* BaMoF6, (11-20) film, about 11 Å thick (on the ordered crystal's own axes), with H for the outermost F: HISS largest spin moment on one atom 1.294 μB